DFT (r2SCAN) gives an O atom (neighbours Ga at 1.75 Å (which has 3 O), Zn at 1.98 Å (5 O), Zn at 2.01 Å (4 O); 3.06 Å from the defect) at an O vacancy (charge +2; the missing O was bonded to 2 Ga and 1 Zn; nearest metals Ga at 2.3 Å, Ga at 2.8 Å, Zn at 3.4 Å and In at 4.0 Å) in reduced-density amorphous InGaZnO₄ (ρ = 5.24 g cm⁻³) (remark: such values missed their lab check; a learned potential made the glass) a quadrupole coupling C_Q of ¹⁷O of -5.49 MHz and a field-gradient asymmetry η of 0.76. HSE06 on r²SCAN geometries predicts that an O atom (bonded to 3 Ga at 1.83 to 2.08 Å) in amorphous oxide with a metal composition of In:Ga:Zn = 1:2:1 (defect-free, melt-quenched sample 2) (remark: such values missed their lab check; a learned potential made the glass) has a quadrupole coupling C_Q of ¹⁷O of 5.74 MHz. r²SCAN with semicore states predicts that an O atom (bonded to 2 In and 1 Ga at 1.82 to 2.13 Å) in amorphous oxide with a metal composition of In:Ga:Zn = 5:1:3 (defect-free, melt-quenched sample 4) (remark: such values missed their lab check; a learned potential made the glass) has a quadrupole coupling C_Q of ¹⁷O of 5.49 MHz. LAK on r²SCAN geometries gives an O atom (bonded to 2 In and 1 Ga; 3.20 Å from the defect) at an O vacancy (charge 0; the missing O was bonded to 2 In and 1 Ga; nearest metals Ga at 1.8 Å, In at 2.1 Å, In at 2.6 Å, In at 3.1 Å and In at 3.2 Å) in amorphous In-Ga-Zn oxide (In:Ga:Zn = 10:1:1) (remark: such values missed their lab check; a learned potential made the glass; it may ionize in a larger cell) a quadrupole coupling C_Q of ¹⁷O of 4.47 MHz. HSE06 on r²SCAN geometries gives an O atom (bonded to 1 In, 1 Ga and 2 Zn; 3.32 Å from the defect) at interstitial H (charge -1; as a hydroxyl; nearest metals Ga at 2.5 Å, Zn at 2.7 Å, In at 2.8 Å, Ga at 3.4 Å and Zn at 3.6 Å) in amorphous oxide with a metal composition of In:Ga:Zn = 1:1:4 (remark: such values missed their lab check; a learned potential made the glass; metals trap two of the electrons, and in HSE06 such forms are almost never as stable as charge +1; includes a lasting rearrangement of the glass) a quadrupole coupling C_Q of ¹⁷O of -2.26 MHz. LAK on r²SCAN geometries predicts that an O atom (bonded to 4 In; 3.02 Å from the defect) at interstitial H (charge -1; as a hydroxyl; nearest metals In at 2.6 Å, Ga at 2.7 Å, In at 2.8 Å, In at 2.9 Å and In at 2.9 Å) in amorphous oxide with a metal composition of In:Ga:Zn = 2:2:1 (remark: such values missed their lab check; a learned potential made the glass; the structure isn't a minimum in HSE06; metals trap two of the electrons, and in HSE06 such forms are almost never as stable as charge +1; includes a lasting rearrangement of the glass) has a quadrupole coupling C_Q of ¹⁷O of 1.80 MHz. DFT (r2SCAN) predicts that an O atom (bonded to 1 In, 1 Ga and 2 Zn; to 1 In, 1 Ga and 1 Zn without the defect; 3.67 Å from the defect) at an O vacancy holding two H (charge 0; as two H on metals; the missing O was bonded to 2 In, 1 Ga and 1 Zn; nearest metals In at 1.8 Å, Ga at 2.1 Å, Zn at 2.4 Å, In at 2.4 Å and In at 3.4 Å) in amorphous oxide with a metal composition of In:Ga:Zn = 2:3:1 (remark: such values missed their lab check; a learned potential made the glass) has a quadrupole coupling C_Q of ¹⁷O of -4.45 MHz and a field-gradient asymmetry η of 0.69. HSE06 on r²SCAN geometries predicts that an O atom (bonded to 1 In, 1 Ga and 2 Zn at 1.90 to 2.28 Å) in amorphous oxide with a metal composition of In:Ga:Zn = 1:1:2 (defect-free, melt-quenched sample 6) (remark: such values missed their lab check; a learned potential made the glass) has a quadrupole coupling C_Q of ¹⁷O of 4.46 MHz. HSE06 on r²SCAN geometries gives an O atom (bonded to 2 In and 2 Zn; 3.76 Å from the defect) at an O vacancy holding one H (charge -1; as H on metal; the missing O was bonded to 3 In; nearest metals In at 1.5 Å, In at 2.2 Å, Ga at 2.5 Å, In at 2.7 Å and In at 3.5 Å) in amorphous oxide with a metal composition of In:Ga:Zn = 3:1:2 (remark: such values missed their lab check; a learned potential made the glass; it may ionize in a larger cell; metals trap two of the electrons, and in HSE06 such forms are almost never as stable as charge +1; includes a lasting rearrangement of the glass) a quadrupole coupling C_Q of ¹⁷O of -2.65 MHz. HSE06 on r²SCAN geometries gives an O atom (bonded to 1 In and 2 Ga; 2.87 Å from the defect) at interstitial H (charge -1; as H on metal; nearest metals Ga at 1.8 Å, In at 2.0 Å, In at 2.7 Å, In at 3.1 Å and In at 3.4 Å) in amorphous In-Ga-O with In:Ga = 1:1 (remark: such values missed their lab check; a learned potential made the glass; usually not the lowest form at this charge; includes a lasting rearrangement of the glass) a quadrupole coupling C_Q of ¹⁷O of 5.27 MHz. LAK on r²SCAN geometries gives an O atom (bonded to 3 Ga; 3.25 Å from the defect) at an O vacancy (charge +2; the missing O was bonded to 3 Ga; nearest metals Ga at 2.4 Å, Ga at 2.4 Å, Ga at 3.0 Å, Ga at 3.2 Å and Ga at 3.5 Å) in Ga₂O₃ in the amorphous phase (remark: such values missed their lab check; a learned potential made the glass; includes a lasting rearrangement of the glass) a quadrupole coupling C_Q of ¹⁷O of 5.23 MHz. DFT (r2SCAN) predicts that an O atom (bonded to 4 In at 2.16 to 2.45 Å) in amorphous oxide with a metal composition of In:Ga:Zn = 4:1:1 (defect-free, melt-quenched sample 3) (remark: such values missed their lab check; a learned potential made the glass) has a quadrupole coupling C_Q of ¹⁷O of 1.49 MHz and a field-gradient asymmetry η of 0.66. LAK on r²SCAN geometries gives an O atom (bonded to 2 In, 1 Ga and 1 Zn; to 1 In, 1 Ga and 1 Zn without the defect; 3.88 Å from the defect) at interstitial H (charge -1; as H on metal; nearest metals In at 1.8 Å, Ga at 2.4 Å, In at 2.6 Å, In at 3.2 Å and Zn at 3.4 Å) in amorphous oxide with a metal composition of In:Ga:Zn = 2:1:1 (remark: such values missed their lab check; a learned potential made the glass; usually not the lowest form at this charge; includes a lasting rearrangement of the glass) a quadrupole coupling C_Q of ¹⁷O of 1.59 MHz. HSE06 on r²SCAN geometries gives an O atom (bonded to 2 In and 2 Zn; 3.24 Å from the defect) at an O vacancy holding one H (charge +1; as H on metal; the missing O was bonded to 1 In and 3 Zn; nearest metals In at 1.9 Å, Zn at 2.0 Å, Zn at 2.0 Å, Zn at 2.3 Å and Zn at 3.4 Å) in amorphous In-Zn oxide (In:Zn = 1:3) (remark: such values missed their lab check; a learned potential made the glass; includes a lasting rearrangement of the glass) a quadrupole coupling C_Q of ¹⁷O of 3.04 MHz. HSE06 on r²SCAN geometries predicts that an O atom (bonded to 4 Zn at 1.91 to 1.95 Å) in amorphous In-Zn-O with In:Zn = 1:1 (defect-free, melt-quenched sample 3) (remark: such values missed their lab check; a learned potential made the glass) has a quadrupole coupling C_Q of ¹⁷O of 2.65 MHz. LAK on r²SCAN geometries predicts that an O atom (bonded to 4 In; 3.56 Å from the defect) at an O vacancy (charge +2; the missing O was bonded to 3 In; nearest metals In at 2.2 Å, In at 2.3 Å, In at 2.3 Å, In at 3.6 Å and In at 3.6 Å) in amorphous In-Ga oxide (In:Ga = 3:1) (remark: such values missed their lab check; a learned potential made the glass) has a quadrupole coupling C_Q of ¹⁷O of -2.59 MHz. r²SCAN with semicore states gives an O atom (bonded to 4 In at 2.14 to 2.29 Å) in In₂O₃ in the amorphous phase (defect-free, melt-quenched sample 3) (remark: such values missed their lab check; a learned potential made the glass) a quadrupole coupling C_Q of ¹⁷O of -1.93 MHz. HSE06 on r²SCAN geometries gives an O atom (of a hydroxyl; neighbours Zn at 2.11 Å (which has 4 O), In at 2.28 Å (5 O), In at 2.46 Å (5 O); H at 0.985 Å; 0.99 Å from the defect) at an O vacancy holding two H (charge +2; as one H on metal and a hydroxyl; the missing O was bonded to 1 In, 1 Ga and 2 Zn; nearest metals Zn at 1.8 Å, Zn at 2.0 Å, Ga at 2.2 Å, In at 2.9 Å and Zn at 3.3 Å) in amorphous oxide with a metal composition of In:Ga:Zn = 2:1:2 (remark: such values missed their lab check; a learned potential made the glass) a quadrupole coupling C_Q of ¹⁷O of -4.75 MHz and a field-gradient asymmetry η of 0.52.